Task: estimate the optB86b-vdW result for a bilayer of α-In2Se3 (fourfold side down) in AbBcA BcCaB stacking (sites lettered from the bottom, anions in capitals) (remark: not checked against measurements; rough, as the gap is nearly or fully closed; a layer's own planes slip at some shifts, so it may keep its form only by symmetry; sensitive to the choice of valence shells).
Answer: interlayer distance between facing atomic planes 2.918 Å

Task: estimate the r²SCAN result for an In atom (bonded to 5 O; 2.64 Å from the defect) at an O vacancy holding one H (charge +1; as H on metal; the missing O was bonded to 3 In; nearest metals In at 2.1 Å, In at 2.2 Å, In at 2.6 Å, Zn at 3.3 Å and Zn at 3.5 Å) in amorphous In-Ga-Zn oxide (In:Ga:Zn = 3:1:2) (remark: such values missed their lab check, which had only other elements; a learned potential made the glass).
Answer: indium-115 quadrupolar coupling C_Q -192 MHz and ηQ 0.81

Task: estimate the r²SCAN+rVV10 result for the reaction O-SiH2(NEt2)* → O-SiH2(NHEt)* + CH2=CH2 (alkene elimination; following O-H* + SiH2(NEt2)2 → O-SiH2(NEt2)* + HNEt2; the grafted Si is bonded to one O of the surface) on OH-terminated amorphous SiO2 (4.1 OH/nm²) (1.45 nm² cell) (remark: one patch of a glass that a learned potential made).
Answer: Bader net atomic charge on the reacting O atom, transition state -1.49 e and Bader net atomic charge on the reacting N atom, transition state -1.45 e

Task: estimate the PBEsol result for w-ZnO:Mg with Mg at 16.7% of cation sites ((0001) film at 0% biaxial strain, one quasi-random Zn40Mg8O48 cell, lowest unconstrained path found for polarization reversal in 48 formula units) (remark: not checked against measurements).
Answer: switching barrier Eb 57.1 meV per formula unit

Q: What does r²SCAN on r²SCAN+rVV10 geometries give for a free-standing (-101) slab of monoclinic (P21/c) HfO2 with 8 cation layers (with 3 HCl taken up on each face per 35 Å² cell) (remark: not checked against measurements)?
A: The surface energy γ (mean of both faces, relative to the crystal and free HCl at 0 K) is -0.15 J m-2, the total energy referenced to the bulk monoclinic (P21/c) crystal and isolated HCl molecules at T = 0 K is -39.5 meV per cation and the mean HCl uptake energy per molecule, relative to the adsorbate-free film (negative if downhill) is -1.271 eV.

Task: estimate the HSE06 (relaxed in HSE06) result for substitutional N at the O site in a-InGaZnO with In:Ga:Zn = 3:2:1 (at an O site originally bonded to Ga at 1.89 Å, Zn at 1.94 Å, In at 2.18 Å, In at 2.49 Å, Fermi level at the conduction band minimum, against ½N2 and ½O2) (remark: a learned potential made the glass; not checked against measurements, and a related check on crystals missed; one site in one model).
Answer: E_f (q = +1) 5.78 eV, E_f (q = 0) 4.78 eV and E_f (q = -1) 3.79 eV

Q: What does PBEsol on HSE06 geometries give for a hydrogen–vacancy defect pair (H_i–V_Ga) in GaAs (charge -1, spin 1/2, about Cs symmetry, nucleus: Ga with 4 As at 2.46 to 2.49 Å, 2.47 Å from the atom with the most spin, mean of 2 alike) (remark: probably depends on the cell's size)?
A: The spin density integrated over the atom's Voronoi cell is 0.025 electrons.

Task: estimate the HSE06 on r²SCAN geometries result for a Ga atom (bonded to 4 O; 3.20 Å from the defect) at interstitial H (charge -1; as H on metal; nearest metals In at 1.9 Å, In at 2.1 Å, In at 2.8 Å, In at 2.8 Å and Zn at 2.9 Å) in InGaZnO4 in a low-density amorphous state at 4.75 g/cm³ (remark: such values missed their lab check; a learned potential made the glass; the structure isn't a minimum in HSE06; usually not the lowest form at this charge).
Answer: ⁷¹Ga quadrupole coupling constant (C_Q) 20.8 MHz

Task: estimate the transition-state theory with Eckart tunneling on PBE0-D3(BJ)//ωB97X-D3(BJ) result for the gas-phase oxidative addition of Si2H6 to Rh(CH2CHCH2)(CO)2 to form Rh(CH2CHCH2)(SiH3)2(CO)2 (remark: the same calculation in ωB97M-V missed its lab check on rates; may be far slower at low pressure).
Answer: log₁₀ of the rate coefficient in cm³ molecule⁻¹ s⁻¹ at 100 °C in the high-pressure limit -19.0, log₁₀ of the rate coefficient in cm³ molecule⁻¹ s⁻¹ at 200 °C in the high-pressure limit -18.1, log₁₀ of the rate coefficient in cm³ molecule⁻¹ s⁻¹ at 300 °C in the high-pressure limit -17.5 and log₁₀ of the rate coefficient in cm³ molecule⁻¹ s⁻¹ at 400 °C in the high-pressure limit -17.1

Q: What does CCSD(T)//ωB97X-D3(BJ) give for the gas-phase dissociation BCl(OEt) → B(OEt) + Cl (remark: not checked against measurements)?
A: The 0 K bond dissociation energy is 3.05 eV.

Task: estimate the scalar-relativistic r²SCAN result for the cobalt–thallium neutral-atom pair in isolation (lowest electronic state found, spin-unrestricted) (remark: spin-contaminated, so the true ground state's may differ).
Answer: net number of unpaired electrons at 1.5 Å 0.00

Task: estimate the PBE0-D3(BJ)//ωB97X-D3(BJ) result for the gas-phase EI fragmentation Rh(O2CH) + e⁻ → [O2CH]⁺ (rearrangement ion) + Rh + 2e⁻ (remark: not checked against measurements; a ground state's spin is unsure; an atom's spin-orbit lowering may be too small).
Answer: thermochemical onset at 0 K 11.17 eV

Task: estimate the r²SCAN result for InP in F-43m (in biaxial tension in (111), equal strains in the plane, free along its normal).
Answer: stiffness of the softest long-wavelength acoustic mode at 16% biaxial strain 10.1 GPa

Task: estimate the r²SCAN result for phosphorus substituting for aluminum (P_Al) in α-Al2O3 in R-3c (charge +2, C3 symmetry, atom: the defect's P, with 6 O as neighbours).
Answer: maximum eigenvalue of the atom's 3×3 on-site Hessian block (all other atoms frozen) 36.5 eV/Å², middle eigenvalue of the on-site force-constant matrix with all other atoms held fixed 36.3 eV/Å² and self-force constant along the softest principal axis with the rest of the lattice frozen 33.4 eV/Å²

Q: What does HSE06 give for SH_Se in free-standing monolayer 1T-PtSe2 (remark: such values missed their lab check)?
A: The (1+/0) CTL above the VBM is 0.97 eV, the (1+/0) CTL below the CBM is 1.01 eV, the vacuum-referenced (+1/0) charge transition level is -5.16 eV, the (0/1−) CTL above the VBM is 1.57 eV, the (0/1−) CTL below the CBM is 0.41 eV and the vacuum-referenced (0/-1) charge transition level is -4.57 eV.

Task: estimate the r²SCAN result for an oxygen–phosphorus defect pair (O_i–P_C) in 4H-SiC (4H polytype, charge -1, Cs symmetry, local vibrational mode: the only one found about its light atoms, mainly a stretch of Si-O) (remark: the structure may be metastable in r2SCAN).
Answer: vibrational frequency in the harmonic approximation 1022 1/cm, harmonic LVM frequency with the defect's ¹⁶O replaced by ¹⁸O 1001 1/cm and harmonic wavenumber (¹³C in place of ¹²C at a nearby C) 1016 cm-1

Q: What does PBEsol give for In4 cluster adsorbed on the bare TiN(111) surface with Ti termination (unreacted with the surface) (remark: the same calculation in r2SCAN+rVV10 missed its lab check; includes a change of the slab's own moment; a larger cell may hold a lower, longer shape; the slab's magnetism may be an artefact)?
A: The energy of the heaped or upright form less the flat-lying form is 1.01 eV.

Task: estimate the HSE06 on r²SCAN geometries result for an In atom (neighbours O at 2.03, 2.09, 2.12, 2.24 and 2.26 Å; nearest metal Zn at 3.01 Å; 3.2 Å from the defect) at interstitial H (charge 0; as H on metal; nearest metals Zn at 1.8 Å, Zn at 2.0 Å, In at 2.3 Å, In at 3.0 Å and Zn at 3.1 Å) in In-Zn-O in the amorphous phase (In:Zn at. ratio 1:3) (remark: a learned potential made the glass; the structure isn't a minimum in HSE06; this form is never the stable one in HSE06).
Answer: s-orbital spin population in the atom's PAW sphere -0.002 electrons, atomic p spin population (PAW sphere) -0.002 electrons and spin-up minus spin-down d occupation in the atom's PAW sphere 0.000 electrons

Q: What does HSE06 on r²SCAN+rVV10 geometries give for Ca and Ti co-doped wurtzite AlN (25% and 25% of cation sites, respectively) (stress-free, one quasi-random Al24Ca12Ti12N48 cell) (remark: this method missed its lab check)?
A: The computed band-gap energy (counting any defect levels) is 2.50 eV.

Task: estimate the a mean-field microkinetic model on rev-vdW-DF2 (worse than guessing on published processes) result for thermal ALD of RuAl on Al-terminated RuAl(100) from Ru(CO)5, then Al(N(CH3)2)3, then H2 (doses: 10 Pa for 2 s then 100 Pa for 10 s then 100 Pa for 10 s, with 5 s purges) (remark: this model missed its lab check; growth from the precursor alone may be false; the model has no sink for the precursor's carbon, so any that stays limits growth; no growth of RuAl, with solid C favoured; that may be false, as this functional puts deposition too far uphill).
Answer: net Al growth per cycle at 100 °C 0.00 atoms/nm², net Ru growth per cycle at 100 °C 0.00 atoms/nm², net Al growth per cycle at 200 °C 0.00 atoms/nm² and net Ru growth per cycle at 200 °C 0.00 atoms/nm²

Task: estimate the rev-vdW-DF2 result for the reaction Ir(MeCp)(chd)* + O* → Ir(cyclo[C(CH2)CHCHCHCH])(chd)* + OH* on Ir(211) (chd: 1,3-cyclohexadiene).
Answer: C-H separation at the saddle point for the dissociating bond 1.45 Å, H–O distance in the transition state, forming bond 1.14 Å, abs(ν_imag) at the TS, rigid slab 1175 1/cm, net Bader charge on the adsorbate in the activated complex -0.50 e and zero-point energy correction to the forward activation energy -0.09 eV

Task: estimate the HSE06 result for interstitial H near the interface of amorphous ZrO2 on amorphous SiO2 (4.6 Å into the amorphous ZrO2 from interface 1, bonded to 1 O at charge +1, bonded to 3 Zr at charge -1) (remark: one site in one model; the H stays a proton, with its electrons on the stack's own atoms; its depth differs with its charge; this method missed its lab check).
Answer: effective Hubbard correlation energy U of the defect at charge 0 -2.70 eV

Task: estimate the rev-vdW-DF2 result for the dissociation of adsorbed SiH2Cl2 into adsorbed SiHCl2 and H on Co/Si-terminated CoSi(100) with 20.5 preadsorbed Co atoms per nm² (1.17 nm² cell) (remark: not checked against measurements; it may split as it lands; an adsorbed state may be short-lived).
Answer: reaction energy relative to isolated adsorbed species, without coadsorbate interactions -2.17 eV

Task: estimate the r²SCAN result for a freestanding NW (wire axis ∥ [100], D = 0.77 nm) of NiSi in Pnma (20 atoms per repeat, as Ni10Si10) (remark: this method missed its lab check on elements' work functions; partly reconstructed from the ideal cut).
Answer: Φ 4.54 eV

Task: estimate the r²SCAN+rVV10 result for tetragonal P42/nmc ZrO2 with Lu substituting 6.25% of the cation sites and charge-compensating vacancies on 1.56% of the O sites (clamped to the polar phase's (111) plane at +2% biaxial strain, in its own lowest orientation, one quasi-random Zr30Lu2O63 cell) (remark: the tetragonal cell is distorted, and is tetragonal only on average).
Answer: average volume per cation 34.36 Å^3 and mean in-plane stress (tensile positive) 3.9 GPa

Task: estimate the r²SCAN result for a Ga atom (bonded to 5 O; to 4 O without the defect; 3.05 Å from the defect) at interstitial H (charge -1; as a hydroxyl; nearest metals Ga at 2.4 Å, Ga at 2.4 Å, In at 2.6 Å, In at 2.6 Å and Ga at 3.0 Å) in a-InGaZnO (In:Ga:Zn = 1:3:2) (remark: not checked against measurements; a learned potential made the glass; it may ionize in a larger cell; metals trap two of the electrons, and in HSE06 such forms are almost never as stable as charge +1; without the cell's charged background, about 0.2 eV higher per unit of positive charge; with the core hole its sign may differ).
Answer: initial-state Ga 1s binding energy relative to the average for gallium in the defect-free film 0.31 eV and change in the atom's initial-state Ga 1s binding energy on introducing the defect -0.39 eV

Task: estimate the vdW-DF2 result for RuCpEt(CO)2 adsorbed on W(110), with half a layer of O in threefold hollows (2×1) (coverage 0.88 per nm², intact).
Answer: shortest O-W bond length between adsorbate and surface 2.25 Å

Q: What does rev-vdW-DF2 give for the reaction AlCl* + H* → Al* + HCl* on Al-terminated γ-TiAl(110) (remark: this method puts whole depositions too far uphill)?
A: The reaction energy relative to isolated adsorbed species, without coadsorbate interactions is 2.49 eV.

Q: What does a collision-limit estimate on ωB97M-V//PBE0-D3(BJ) with Lindemann falloff give for the gas-phase reaction cyclo[CH(CH(CH3)2)CH2CH2CH(CH3)CH2CH2] → cyclo[CH(CH3)CH2CH2CHCH2CH2] + CH3CHCH3 (remark: not checked against measurements)?
A: The common logarithm of an upper bound to k in s⁻¹ at 300 °C, N2 bath gas at 100 Pa is -10.1.

Q: What does LAK on r²SCAN geometries give for R3m-structured InGaZnO4 with 7.7×10²⁰ Zr atoms per cubic centimeter in place of 6.25% of its Zn atoms (crystal with Ga and Zn in separate layers, periodic array of neutral dopants, at the undoped r2SCAN lattice, no spin-orbit coupling) (remark: not checked against measurements)?
A: The n/ND is 2.

Task: estimate the transition-state theory on RPBE//r²SCAN+rVV10 result for the reaction SiH2Cl2(g) → SiHCl2* + H* (dissociative adsorption) at two neighbouring rebonded atoms at a step's foot (bare Si and bare Si) on clean Si(001)-2×1 with rebonded SB steps (4.73 nm² cell) (remark: r2SCAN+rVV10 missed its lab check on barriers; the steps were kept buckled, though a level form with spins is lower in some methods).
Answer: log10(rate/s⁻¹) per free site from the gas at 1 Torr, 400 °C -0.9, log10(rate/s⁻¹) per free site from the gas at 1 Torr, 600 °C -0.3, log10(rate/s⁻¹) per free site from the gas at 1 Torr, 800 °C 0.1 and log10(rate/s⁻¹) per free site from the gas at 1 Torr, 1000 °C 0.4

Task: estimate the r²SCAN+rVV10 result for HCl-adsorbed β-Si3N4(10-10) (0.8 molecules/nm², initially bare) (1.32 nm² cell) (remark: a rebuilt layer, which a real surface needn't reach; from a provisional projection).
Answer: mean H-N ICOHP for added H bonded to 1 N -8.62 eV and average H–N ICOBI of added H atoms coordinated to 1 N 0.81